Simulation summary

* Ba15Cu8CdW8O48 (space group P-4m2): r2SCAN+U rigidity modulus 63 GPa, E-modulus 163 GPa
* BaZr27Bi18N18 (space group P3m1): r2SCAN ρ$_{calc}$ 8.00 g/cc, cohesive energy 5.61 eV per atom, density of states at the Fermi energy 0.349 per eV per atom